Computed values

## Al/Ru-terminated RuAl(110) with one Al atom 4.2 Å below the surface replaced by Ta
BEEF-vdW on rescaled rev-vdW-DF2 geometries results
remark: the same calculation in rev-vdW-DF2 missed its lab check on pure metals
Ta-for-Al substitution energy vs. solid tantalum and aluminum: -0.40 eV

## zinc-blende BN, substitutional Si impurity at the B site complexed with a substitutional Si impurity at the B site, charge +1, spin 1/2, about C2v symmetry, nucleus: N with 4 B at 1.53 to 1.57 Å, 3.92 Å from the atom with the most spin, mean of 2 alike
HSE06 results
¹⁴N A-tensor eigenvalue of smallest magnitude: 6.50 MHz
intermediate-magnitude principal value of the ¹⁴N hyperfine tensor: 6.51 MHz
¹⁴N HFC tensor principal value of greatest magnitude: 7.43 MHz
core polarisation term of the ¹⁴N isotropic HFCC: -0.08 MHz

## (101)-oriented alpha-cristobalite SiO₂ with 4.9 Q3 Si-OH surface sites per nm², band of the bend of CH bonded to two C and Ir (mixed with the C-C stretch of CH bonded to two C and Ir; scissor of CH2 bonded to two C; the highest in wavenumber of 8 such; one mode per cell) at the reacting site after the step O-H* + Ir(EtCp)(cod) → O-Ir(cod)* + EtCpH (cod = 1,5-cyclooctadiene), 1.6 nm² cell
PBEsol results
remark: not checked against measurements; another conformer than in r2SCAN+rVV10; the product may have lower forms
I_IR per cell (E ⊥ surface): 0.0 km/mol

## HCOOH* dissociation into COOH* + H* on the Ru(101̄5) surface at an acac coverage of 1.8 nm⁻², 1.69 nm² cell, acac: acetylacetonate
r2SCAN+rVV10//rev-vdW-DF2 results
remark: the same calculation in rev-vdW-DF2 missed its lab check on clean surfaces' barriers; any barrier to entering the layer is left out; the saddle is mainly another motion than the bond's breaking
energy of the activated complex relative to the reactant in the gas phase: -1.61 eV